Calculated properties

Task: estimate the PBEsol result for Sb at the Te position (next to 1 Pt and 2 V) in a sheet of V2PtTe6 (site fraction 1/18).
Answer: substitution energy E_sub 0.75 eV

Task: estimate the HSE06 result for the (010) facet of Hg2Cd2STe3 in Cm (9.0-Å-thick slab).
Answer: E_vac − E_CBM 4.04 eV

Q: What does vdW-DF3-opt1 give for the (100) facet of HgBa2AsSb in P2_1/m (15.3-Å-thick slab) (remark: doubtful: it includes the strain energy of another functional's geometry)?
A: The surface energy is 0.40 J/m².

Task: estimate the PET-OMat-S (machine-learned potential) result for Ga3FeLa3Ge2 in P-62m.
Answer: volume per atom 22.2 Å3/atom

Q: What does r2SCAN+rVV10 give for PtNi3O8 in P-3m1?
A: The average electron effective mass is 0.95 mₑ.

Task: estimate the rev-vdW-DF2 result for a neutral Ti monovacancy in ordered Zr0.5Ti1.5C in P-3m1 (36 atoms per supercell).
Answer: DOS near EF (about ±0.4 eV) 0.876 states/eV per atom

Task: estimate the N12 result for neutral antisite As on the Sb sublattice in Al6As5Sb in Pmm2 (48-atom supercell, referenced to the pure elements) (remark: doubtful: it includes the strain energy of another functional's geometry).
Answer: defect formation enthalpy ΔHf -0.63 eV

Task: estimate the HSE06+D3 result for a two-dimensional crystal of ordered Mg0.5Cd0.5I2 in P2/m (2 monolayers).
Answer: calculated band-gap energy 3.17 eV